Calculated properties

According to r2SCAN, a CoMoGe₄(110) slab [Pmc2₁] (9.5 Å film) has an average nearest-neighbour interatomic distance of 2.458 Å, a slab thickness between the outermost nuclei of 8.765 Å and a closest atom–atom distance of 2.312 Å. According to vdW-DF-cx, La substituting for Ti in δ′-Ti2N [I41/amd] (1 in 20) has a DOS near E_F (about ±0.4 eV) of 0.591 states/eV per atom. According to r2SCAN, the neutral Mn vacancy in Pt₂MnSc [P4/mmm] (32-atom cell) has a DOS near E_F (about ±0.4 eV) of 0.330 states/eV per atom, a spin polarization P close to the Fermi level of -50.86 %, a net spin magnetization integrated over the cell of 28.43 Bohr magnetons and a largest on-site spin moment of 4.161 Bohr magnetons. At the r2SCAN level, Ba on the Rb site in Bi₂K₂RbCs₃ [P3m1] (1 in 4) shows a lattice constant a of 6.359 Å, a length of lattice vector c of 12.03 Å, an average bond length at the dopant site (11 nearest neighbors) of 4.099 Å and a relative change in volume per atom of 0.123 %. According to r2SCAN, CdPbOCl₂ [P2₁/c] has a computed largest spacing between adjacent energy levels near the Fermi level of 3.779 eV and a computed energy gap between occupied and unoccupied states of 3.779 eV. At the r2SCAN level, the (100) surface of Nd2Fe2O3Se2 [I4/mmm] (3.9 Å film) shows an electron affinity χ of 4.3 eV. At the HSE06 level, AlCsTe₂ [C2/c] shows an electron band mass of 0.66 m_e. At the rev-vdW-DF2 level, ordered GeSe₀.₆₂₅S₀.₃₇₅ [Cm] shows a DOS near E_F (about ±0.4 eV) of 0.089 states/eV per atom and an alloy formation enthalpy from the P3m1 parent compounds GeS and GeSe of 4.961 meV atom⁻¹.